Compound & System & Functional & Remark & ΔQ (+3/+2) [amu^½ Å] & Peak atomic displacement for the +3/+2 charge-state pair [Å] \\
\hline
4H-silicon carbide & Al$_{C}$ defect, k configuration on the C sublattice, M(q = +3) = 2 μ_B, M(q = +2) = 1 μ_B & r2SCAN meta-GGA & the spin is unsure; the same atoms are lower as another defect & 1.11 & 0.14 \\